Simulation summary

r2SCAN+D4 gives LiOH·3H2O in P63 an E_form of -1.19 eV/atom.